[r²SCAN] InGaZnO4 (amorphous, quench rate = 270 K/ps), In atom (with a share of the trapped electrons; neighbours O at 2.17, 2.25 and 2.48 Å; nearest metal Zn at 2.65 Å; 3.49 Å from the defect) at interstitial H (charge -1; as a hydroxyl; nearest metals Ga at 2.5 Å, Zn at 2.6 Å, Zn at 2.7 Å, In at 2.7 Å and Zn at 2.8 Å) (remark: a learned potential made the glass; it may ionize in a larger cell; metals trap two of the electrons, and in HSE06 such forms are almost never as stable as charge +1; includes a lasting rearrangement of the glass): change in atomic-sphere s occupancy Δn_s (same atom, with the defect minus without) = 0.30